{"formula": "Sc2SeS2", "sg": "Immm", "xc": "G0W0 with spin-orbit coupling", "calculated energy gap [eV]": 2.54}
{"formula": "CuAu-ordered GaAlAs2", "sg": "P-4m2", "xc": "DD-RSH-CAM with spin-orbit coupling", "calculated energy gap [eV]": 1.94}
{"formula": "F5 N1 W1 Zn1", "sg": "P4", "xc": "r2SCANh", "calculated energy gap [eV]": 3.36}
{"formula": "CoAlO3", "sg": "R3c", "xc": "DD-r2SCANH", "calculated energy gap [eV]": 3.83}
{"formula": "Hg1 O3 Ta1", "sg": "P-4c2", "xc": "DFT-r2SCAN", "calculated energy gap [eV]": 3.54}
{"formula": "Fe1 O4 Rb1 Si1", "sg": "P2_1", "xc": "r2SCAN+U+rVV10", "calculated energy gap [eV]": 3.30}
{"formula": "In2N", "sg": "P-3m1", "xc": "DFT-r2SCAN", "calculated energy gap [eV]": 0.00}
{"formula": "PbGeTeSe", "sg": "Pmn21", "xc": "DFT-HSE06", "calculated energy gap [eV]": 0.91}
{"formula": "Ho1 S3 Sc1", "sg": "Pnma", "xc": "GW (G0W0@r2SCAN)", "remark": "4f levels left out", "calculated energy gap [eV]": 3.20}
{"formula": "NiGeO4", "sg": "Cmmm", "xc": "DFT-r2SCAN", "calculated energy gap [eV]": 0.00}
{"formula": "cubic perovskite strontium metasilicate", "xc": "DFT-HSE06", "calculated energy gap [eV]": 4.73}
{"formula": "Al1 Co3 O6", "sg": "I4_1/amd", "xc": "DD-r2SCANH", "calculated energy gap [eV]": 3.37}